Calculated properties

According to vdW-DF-cx, As2Te2Se (Immm) has a density of states within about 0.2 eV of the Fermi level of 0.438 states/eV per atom. According to hybrid DFT (HSE06), tetragonal AgNb2 (P4/nmm) has a density of states within about 0.2 eV of the Fermi level of 0.560 states/eV per atom. At the BEEF-vdW level, tetragonal PdRhY2 (P4/mmm) shows a density of states within about 0.2 eV of the Fermi level of 0.647 states/eV per atom, a mean Fermi velocity of 5.037 10⁵ m/s, a Drude plasma energy (mean over directions) of 5.270 eV, a Drude plasma energy (along c) of 5.531 eV, a resistivity times mean free path, ρλ (mean over directions) of 11.16 10⁻¹⁶ Ω m² and a resistivity times mean free path, ρλ (in the basal plane) of 11.29 10⁻¹⁶ Ω m². According to DFT (PBEsol), hexagonal AsCuSn (P6_3mc) has a density of states within about 0.2 eV of the Fermi level of 0.359 states/eV per atom.